Simulation summary

PBEsol run on Mn2Ge [P63/mmc], +1.5% isotropic strain within the (0001) plane finished: average volume per atom = 12.5 Å³ per atom
PET-OMat-S (machine-learned potential) run on CaIn2Te4 [I422] finished: average volume per atom = 35.0 Å³ per atom
r2SCAN run on Zn2In2GaGe [P-1], P-1-ordered, unlike-pair fraction 67% finished: average volume per atom = 19.9 Å³ per atom
SCAN run on TiZrCN [R3m] finished: average volume per atom = 11.2 Å³ per atom
r2SCAN run on Ru2Rh2Cu2AlGa [P4mm] finished: average volume per atom = 13.1 Å³ per atom
EAM (force field) run on CoNiAgCu [Pmm2], -1% axial strain in the [001] direction finished: average volume per atom = 13.0 Å³ per atom
WC run on AlB2-type NbB2 [P6/mmm], +3.6% biaxial strain in the (10-10) plane finished: average volume per atom = 9.6 Å³ per atom
PET-OMAD-S (machine-learned potential) run on PbSnTeSe [Pmm2] finished: average volume per atom = 30.3 Å³ per atom
HISS+SOC run on TiNiSi2 [Pmn21] finished: average volume per atom = 12.6 Å³ per atom
MACE-MPA-0 (machine-learned potential) run on LuScTa2O8 [P2], +0.75% isotropic strain within the (100) plane finished: average volume per atom = 12.4 Å³ per atom
r2SCAN run on PtAg [Pmmn] finished: average volume per atom = 16.2 Å³ per atom
rev-vdW-DF2 run on NbV2Se4Te2 [P3m1], FM ordering finished: average volume per atom = 22.8 Å³ per atom